[PBE+D3] Au3Pb [Pmmn]: DOS within ~0.2 eV of EF = 0.297 states/eV per atom
[AM05] orthorhombic NiCuZn2 intermetallic [Pmmm, #47], +2.4% biaxial strain in the (010) plane: DOS within ~0.2 eV of EF = 0.392 states/eV per atom, ⟨vF⟩ = 6.826 10⁵ m/s, strain energy per atom = 2.500 meV atom⁻¹, mean in-plane stress σ∥ (positive = tensile) = 0.816 GPa
[revTPSS] Ge2Ga2Se5 [P-3m1]: DOS within ~0.2 eV of EF = 0.162 states/eV per atom
[DFT (PBE)] cubic TiW intermetallic [Pm-3m, #221], -1% biaxial strain in the (001) plane: DOS within ~0.2 eV of EF = 1.668 states/eV per atom, ⟨vF⟩ = 4.434 10⁵ m/s, strain energy per atom = 1.872 meV atom⁻¹, mean in-plane stress σ∥ (positive = tensile) = -1.654 GPa
[PBE+D3(BJ)] monoclinic zirconium tin selenide (ZrSnSe4) [C2/m, #12], -1% uniaxial strain along [001] (remark: doubtful): DOS within ~0.2 eV of EF = 0.234 states/eV per atom
[DFT (PBEsol)] orthorhombic AuTe2Cl [Cmcm, #63], at 0.5 GPa (remark: doubtful): DOS within ~0.2 eV of EF = 0.094 states/eV per atom
[GFN1-xTB (tight binding)] orthorhombic Si5C3Ge2 [Imm2, #44], +3% uniaxial strain along [001], other dimensions held (remark: doubtful: it relaxed to a cell whose proportions differ from the given one's by over 8%): DOS within ~0.2 eV of EF = 0.061 states/eV per atom, strain energy per atom = 8.135 meV atom⁻¹, axial stress under uniaxial loading (tensile positive) = 5.668 GPa
[PBE+SOC] hexagonal Nb4VC2N3 [P-6m2, #187], -2.25% uniaxial strain along [11-20]: DOS within ~0.2 eV of EF = 0.478 states/eV per atom
[RPBE] tetragonal Fe3Ir2Co3Ga2 intermetallic [P4mm, #99]: DOS within ~0.2 eV of EF = 0.442 states/eV per atom, spin polarization around the Fermi energy = -29.16 %, maximum spin magnetic moment on a single atom = 3.044 μ_B
[r2SCAN meta-GGA] HfRuSi [F-43m]: DOS within ~0.2 eV of EF = 1.183 states/eV per atom, ⟨vF⟩ = 3.303 10⁵ m/s
[LAK] orthorhombic molybdenum iron boride (MoFe2B4) [Immm, #71], +1.5% uniaxial strain along [001] (remark: doubtful: the cells may be in different spin or electronic states, so their differences needn't come from the stated change): DOS within ~0.2 eV of EF = 0.447 states/eV per atom, spin polarization around the Fermi energy = -30.04 %, maximum spin magnetic moment on a single atom = 2.088 μ_B
[r2SCAN meta-GGA] tetragonal Pt3Au5 intermetallic [P4mm, #99], on the lattice of Ni3Au5: DOS within ~0.2 eV of EF = 0.598 states/eV per atom
[r2SCAN meta-GGA] hexagonal hafnium tungsten nitride (HfWN2) [P-6m2, #187], +2% biaxial strain in the (10-10) plane: DOS within ~0.2 eV of EF = 0.083 states/eV per atom, strain energy per atom = 17.54 meV atom⁻¹, mean in-plane stress σ∥ (positive = tensile) = 12.54 GPa
[DFT-LDA] In2GaAs2Sb [P3m1], +3.6% shear strain between [1-100] and [0001]: DOS within ~0.2 eV of EF = 0.071 states/eV per atom
[r2SCAN meta-GGA] TiCo [Pm-3m]: DOS within ~0.2 eV of EF = 0.605 states/eV per atom, ⟨vF⟩ = 4.168 10⁵ m/s, spin polarization around the Fermi energy = 64.72 %, maximum spin magnetic moment on a single atom = 1.364 μ_B
[DFT (PBEsol)] cubic NaMgNdHg intermetallic [F-43m, #216], -1% uniaxial strain along [001] (remark: not the ground state): DOS within ~0.2 eV of EF = 2.364 states/eV per atom, ⟨vF⟩ = 1.225 10⁵ m/s, spin polarization around the Fermi energy = 58.38 %, maximum spin magnetic moment on a single atom = 3.286 μ_B, strain energy per atom = 0.165 meV atom⁻¹, axial stress under uniaxial loading (tensile positive) = -0.173 GPa